DFT results

transition-state theory on r2SCAN+rVV10 (no better than guessing on published processes) run on Cu2O(100) with 5.6 bridging OH per nm² (a model of copper's native oxide) versus amorphous SiO2 with 4.1 OH per nm², initial uptake of (1,3-cyclohexadiene)(p-cymene)ruthenium with no inhibitor, precursor at 10 Pa (remark: this method missed its lab check on sticking probabilities; first steps on ideal surfaces, not a film's selectivity; one patch of a glass that a learned potential made; the limits are for a further step that takes 1 s or no time; the slab has a lower form; this approach missed its lab check on selectivity; uptake on SiO2 may be too low; uptake on oxidised Cu may be too low) finished: lower limit of log10 of the uptake rate on oxidised Cu over that on SiO2 (150 °C) = -12.6, lower limit of log10 of the uptake rate on oxidised Cu over that on SiO2 (250 °C) = -12.8, lower limit of log10 of the uptake rate on oxidised Cu over that on SiO2 (350 °C) = -12.9, upper limit of log10 of the uptake rate on oxidised Cu over that on SiO2 (150 °C) = 7.1, upper limit of log10 of the uptake rate on oxidised Cu over that on SiO2 (250 °C) = 1.8, upper limit of log10 of the uptake rate on oxidised Cu over that on SiO2 (350 °C) = 3.7